Computed values

Compound, Space group, Theory, Saturation magnetisation μ_0M_s [T], Spin polarization ratio at the Fermi level [%]
orthorhombic Ba₂₈Al₁₁, Imm2, DFT (r2SCAN), 0.009, 66